First-principles data

Crystal, Space group, Method, Formation energy from the elements [eV/atom]
magnesium lead tin telluride MgPb3Sn2Te6, P3m1, PBEsol, -0.41
barium yttrium fluoride BaYF5, P4/mmm, r²SCAN, -4.37